Computed values

isolated neutral Ti–Ag atom pair, lowest potential curve found, separated-atom asymptote set to zero | scalar-relativistic Hartree-Fock (remark: not checked against measurements) | interatomic potential at 0.6 Å 999.7 eV | interatomic potential at 0.7 Å 562.0 eV | interatomic potential at 0.8 Å 329.2 eV | interatomic potential at 0.9 Å 202.3 eV | interatomic potential at 1 Å 129.1 eV | interatomic potential at 1.1 Å 84.42 eV